## Al$_{3}$Ru$_{2}$ (I4/mmm), substitutional W on the Ru site (W$_{\mathrm{Ru}}$), 1/10 substitution
LDA results
DOS near E$_{F}$ (about ±0.4 eV): 0.325 states/eV per atom

## Ga$_{3}$Pt$_{4}$Ba$_{2}$Sb (C222), neutral Ga vacancy (V$_{\mathrm{Ga}}$) (4-fold site), calculated in a cell of 30 atoms
r2SCAN results
DOS near E$_{F}$ (about ±0.4 eV): 0.440 states/eV per atom